PET-MAD corrected by r2SCAN, by classical dynamics predicts that MgAl₂O₄ spinel in Fd3̄m (remark: an upper limit) has a log10 of O's tracer diffusion coefficient (or its upper limit) at 1200 K with 2% of its sites empty, in dynamics under a potential corrected by DFT of -8.00 cm²/s and a log ionic conductivity of O (or its upper limit) at 1200 K with 2% of its sites empty of -2.27 log₁₀ of S/cm.